DFT results

formula, space group, case, method, remark, average phonon-defect scattering rate at 0.5 THz [ns⁻¹], average phonon-defect scattering rate at 1 THz [ns⁻¹], average phonon-defect scattering rate at 1.5 THz [ns⁻¹], average phonon-defect scattering rate at 2 THz [ns⁻¹], average phonon-defect scattering rate at 3 THz [ns⁻¹], average phonon-defect scattering rate at 4 THz [ns⁻¹]
bixbyite indium oxide, Ia-3, "point defect Ba(In), indium site of S6 point symmetry, charge q = -1, scattering from mobile carriers omitted, [defect] = 1 × 10²⁶ m⁻³", r2SCAN + T-matrix and Boltzmann transport, this method missed its lab check on dopants that give free carriers; the defect's scattering is probably a little low, 0.039, 1.3, 31, 28, 73, 64